DFT results

Fr₂TeCl₆ (Fm3̄m, #225) by r²SCAN => orientationally averaged effective hole mass (harmonic average) 2.441 m0, median optical excitation energy 7.275 eV
C5H5ClIAs (P21/m), at 2 GPa by r2SCAN+D3(BJ) (remark: doubtful) => orientationally averaged effective hole mass (harmonic average) 2.355 m0
orthorhombic WO₃ (Pbcn, #60), +3.6% uniaxial strain along [001], other dimensions held by r²SCAN (remark: doubtful) => orientationally averaged effective hole mass (harmonic average) 1.720 m0
In₂Se₅ (Cc, #9), -3% uniaxial strain along [100] by HLE16 => orientationally averaged effective hole mass (harmonic average) 1.873 m0
C₈H₁₄O₄ (P1, #1), -0.5% biaxial strain in the (010) plane by r2SCAN+D3(BJ) => orientationally averaged effective hole mass (harmonic average) 3.957 m0, half-trace of the in-plane stress tensor (compression negative) -0.053 GPa
Si₂CN₄ (Aea2, #41), -1.5% biaxial strain in the (010) plane by PBEsol => orientationally averaged effective hole mass (harmonic average) 2.123 m0, strain-induced change in total energy 3.173 meV per atom, half-trace of the in-plane stress tensor (compression negative) -2.540 GPa
AlBNP (C2/m), at 10 GPa by mBJ => orientationally averaged effective hole mass (harmonic average) 0.632 m0
C₂H₆Br₅SeTa (Cmc2₁, #36), +1.6% biaxial strain in the (100) plane by mBEEF => orientationally averaged effective hole mass (harmonic average) 3.272 m0
CsZnF₃ (Pm3̄m, #221) by r²SCAN (remark: doubtful) => orientationally averaged effective hole mass (harmonic average) 1.365 m0
Sr2SiS4 (Ama2) by PBEsol => orientationally averaged effective hole mass (harmonic average) 1.508 m0
columbite-type SnO₂, -3% biaxial strain in the (100) plane by optB88-vdW => orientationally averaged effective hole mass (harmonic average) 1.249 m0
C₆H₆IP (P2₁/m, #11), -1.6% uniaxial strain along [010] by rVV10 => orientationally averaged effective hole mass (harmonic average) 2.664 m0, strain-induced change in total energy 0.353 meV per atom, uniaxial tensile stress (negative in compression) -0.302 GPa
YBrClI (P1̄, #2), +0.5% uniaxial strain along [010] by r2SCAN+D3(BJ) => orientationally averaged effective hole mass (harmonic average) 3.597 m0, strain-induced change in total energy 0.122 meV per atom, uniaxial tensile stress (negative in compression) 0.254 GPa
C₆H₄ClNO₂ (P1̄, #2), at 4.5 GPa by rVV10 => orientationally averaged effective hole mass (harmonic average) 2.236 m0
Hf₂Sn₃S₆Se₄ (P3m1, #156) by rev-vdW-DF2 => orientationally averaged effective hole mass (harmonic average) 0.321 m0
C4H4Br2 (P-1) by MS-PBEl => orientationally averaged effective hole mass (harmonic average) 3.330 m0
Na₂LiRhH₆ (P3̄m1, #164) by PBEsol+SOC => orientationally averaged effective hole mass (harmonic average) 1.352 m0
Ba₄Si₃O₁₀ (I4/mmm, #139) by r²SCAN (remark: doubtful) => orientationally averaged effective hole mass (harmonic average) 1.440 m0
Cs2Rb2Mg4Sb3As (I4mm) by MVS => orientationally averaged effective hole mass (harmonic average) 0.615 m0
C₁₀H₁₀F₂CdN₆O₂ (P1̄, #2) by LDA => orientationally averaged effective hole mass (harmonic average) 2.931 m0
MnS (I4̄m2, #119) by HSE06 (remark: doubtful) => orientationally averaged effective hole mass (harmonic average) 0.927 m0
MgCd₂Zn₃S₆ (P3m1, #156), -1% biaxial strain in the (11-20) plane by r²SCAN => orientationally averaged effective hole mass (harmonic average) 0.635 m0, strain-induced change in total energy 1.783 meV per atom, half-trace of the in-plane stress tensor (compression negative) -1.148 GPa
C₂H₇N₃O₂ (P1̄, #2), at 2 GPa by r2SCAN+D3(BJ) (remark: doubtful) => orientationally averaged effective hole mass (harmonic average) 2.943 m0
ordered Si₀.₅Ge₀.₅ (P3m1, #156) by PBEsol => orientationally averaged effective hole mass (harmonic average) 0.164 m0
Cd₃GeS₃Te (Amm2, #38) by PBEsol => orientationally averaged effective hole mass (harmonic average) 0.593 m0, median optical excitation energy 3.836 eV
HfGeO₄ (I4₁/amd, #141) by PBEsol+U => orientationally averaged effective hole mass (harmonic average) 2.369 m0
MgBeSnPbP4 (Aem2) by SCAN (remark: doubtful) => orientationally averaged effective hole mass (harmonic average) 0.268 m0
RbNbP₂O₈ (C2/m, #12) by PBEsol (remark: doubtful) => orientationally averaged effective hole mass (harmonic average) 3.231 m0
LuAgO₂ (P6₃/mmc, #194) by mBJ (remark: doubtful) => orientationally averaged effective hole mass (harmonic average) 1.458 m0
C₇H₆N₂ (P2₁, #4) by rVV10 (remark: doubtful) => orientationally averaged effective hole mass (harmonic average) 6.652 m0
Cs₂KCoC₆N₆ (Fm3̄m, #225) by HSE06 (remark: doubtful) => orientationally averaged effective hole mass (harmonic average) 7.191 m0
Pb₂Cd₃S₃Se₂ (R3m, #160) by r²SCAN => orientationally averaged effective hole mass (harmonic average) 0.435 m0